## Ti2WSSe5, 2D slab
GGA-PBEsol results
remark: doubtful: it includes the strain energy of another functional's geometry
enthalpy of mixing from the two-dimensional end members Ti3SSe5 and W3SSe5 of the same structure type: 37.99 meV atom⁻¹

## TiW2SSe5, sheet
GFN1-xTB (tight binding) results
enthalpy of mixing from the two-dimensional end members Ti3SSe5 and W3SSe5 of the same structure type: 66.36 meV atom⁻¹